Within r2SCAN, MgBH3 in #62 is found to have a formation energy from the elements of -0.17 eV/atom.
KVO3 in #57 was studied in r2SCAN, where its formation energy from the elements equals -2.54 eV/atom. Experiment gives KVO3 (Pbcm) a formation enthalpy of -1170 kJ/mol (orthorhombic).
Y3GaO6 in #206 was studied in r2SCAN, where its formation energy from the elements equals -3.31 eV/atom.
Within r2SCAN, gadolinium aluminum garnet (Gd3Al5O12) is found to have a formation energy from the elements of -3.52 eV/atom.
Within r2SCAN, Ta7Ge4 in #12 is found to have a formation energy from the elements of -0.37 eV/atom.
NdAlBi2 in P-1 was studied in r²SCAN+rVV10, where its formation energy from the elements equals -0.55 eV/atom.
Within r2SCAN, FrPtTlSb2 in #63 is found to have a formation energy from the elements of -0.39 eV/atom.
VMo2GaB4 in #47 was studied in r2SCAN, where its formation energy from the elements equals -0.49 eV/atom.